Computed values

| Compound | Symmetry | System | Functional | Total spin magnetic moment of the cell [μ_B] | Largest atomic spin magnetic moment [μ_B] |
|---|---|---|---|---|---|
| ScGaAlInO₆ | No. 146 | point defect Zn_Al, 1 out of 4 | DFT (PBE) | 1 | 0.144 |